Crystal  Theory  Remark  Result
P-4m2 InGaSb2(001) [zincblende (100)] on Pm-3m BaSnO3(100)  r2SCAN+rVV10  -  work of separation W_sep 1.22 J/m²; shortest interatomic distance across the interface 1.91 angstrom; potential step due to the interface dipole 0.739 eV
fcc Pt(111) deposited on tetragonal PdHg(110), fit 2  r2SCAN+rVV10  -  work of separation W_sep 2.92 J/m²; shortest interatomic distance across the interface 2.62 angstrom; work function of the film minus that of the substrate 1.22 eV
cubic SrSe(100)/hexagonal MoTe₂(0001) heterointerface  r2SCAN+rVV10 with HSE06 band edges  -  band offset VBM(film) − VBM(substrate) 0.00704 eV; band offset CBM(film) − CBM(substrate) 1.74 eV
P63/mmc SrIn2P2(10-12) on Cmcm BaCu4S3(010), fit 2  r2SCAN+rVV10 with HSE06 band edges  -  band offset VBM(film) − VBM(substrate) 0.698 eV; band offset CBM(film) − CBM(substrate) 0.834 eV
film of C40 NbGe₂(101̄0) on tetragonal AgLaOS(102)  r2SCAN+rVV10 with HSE06 band edges  this method failed a lab check: a barrier's change between two metals on one substrate  electron injection barrier 0.899 eV; hole injection barrier 1.49 eV
film of CrB-type NiB(110) on rhombohedral AlF₃(112̄0)  r2SCAN+rVV10 with HSE06 band edges  this method failed a lab check: a barrier's change between two metals on one substrate  electron injection barrier 2.37 eV; hole injection barrier 8.38 eV
tetragonal Sn(100) deposited on MAX-phase V₂GaC(101̄0)  r2SCAN+rVV10  -  work of separation W_sep 1.46 J/m²; shortest interatomic distance across the interface 2.34 angstrom; work function of the film minus that of the substrate -0.310 eV
cubic AlAs(110) deposited on tetragonal AgGaS₂(101)  r2SCAN+rVV10  -  work of separation W_sep 0.795 J/m²; shortest interatomic distance across the interface 2.26 angstrom; potential step due to the interface dipole 0.247 eV